Simulation summary

When 2H-YCuO2 in P63/mmc is calculated with r²SCAN, the shear elastic modulus is 36 GPa and the Young's modulus is 100 GPa.

When ordered Zr0.25Ti0.75 in P6_3/mmc, #194 is calculated with r²SCAN, the shear elastic modulus is 46 GPa and the Young's modulus is 120 GPa.

We ran GGA-PBEsol on Ni7Ge in Fm-3m, #225 and found that its shear elastic modulus is 90 GPa and its Young's modulus is 238 GPa.

We ran r²SCAN on Ti2B3 in Cmcm and found that its shear elastic modulus is 236 GPa and its Young's modulus is 534 GPa.

When MgCo2Tc2O8 in Imm2, #44 is calculated with r2SCAN+U, the shear elastic modulus is 65 GPa and the Young's modulus is 168 GPa.

When Sr3Ga4O9 in P-1 is calculated with r2SCAN+rVV10, the shear elastic modulus is 32 GPa and the Young's modulus is 84 GPa.

Experimentally, Ni2Si (Pnma) has a Young's modulus of 160.88 GPa. When θ-Ni2Si is calculated with r²SCAN, the shear elastic modulus is 68 GPa and the Young's modulus is 186 GPa.

We ran r²SCAN on CoSb2-type IrN2 and found that its shear elastic modulus is 226 GPa and its Young's modulus is 562 GPa.

When SrPbTi2O6 in Amm2 is calculated with r²SCAN, the shear elastic modulus is 65 GPa and the Young's modulus is 163 GPa.

When NiSO4 in Pnma, #62 is calculated with r2SCAN+U, the shear elastic modulus is 53 GPa and the Young's modulus is 134 GPa.

We ran r2SCAN+rVV10 on TlSn3Te4 in Cmmm, #65 and found that its shear elastic modulus is 18 GPa and its Young's modulus is 47 GPa.

When ScMoO2 in C2/c, #15 is calculated with r2SCAN+U, the shear elastic modulus is 64 GPa and the Young's modulus is 167 GPa.

When CeSc2S4 in Cmcm, #63 is calculated with r²SCAN, the shear elastic modulus is 45 GPa and the Young's modulus is 115 GPa.

When RbTbCdTe3 in Cmcm, #63 is calculated with r2SCAN+rVV10, the shear elastic modulus is 14 GPa and the Young's modulus is 34 GPa.

When WRh in Pmma is calculated with GGA-PBEsol, the shear elastic modulus is 164 GPa and the Young's modulus is 420 GPa.

We ran r²SCAN on LaRh3P in I4mm, #107 and found that its shear elastic modulus is 48 GPa and its Young's modulus is 132 GPa.